DFT results

## α-cristobalite SiO$_2$(101) surface with 4.9 single silanol groups per nm², band of the O-H stretch of weakly hydrogen-bonded OH bonded to Si (the lower in wavenumber of 2 such; 2 modes per cell) at the reacting site before the step O-H* + HfBr4 → O-HfBr3* + HBr, A$_{cell}$ = 1.6 nm²
DFT-PBEsol results
remark: not checked against measurements; rough, from few k-points
in-plane infrared intensity I$_x$ + I$_y$ per cell: 1100 km/mol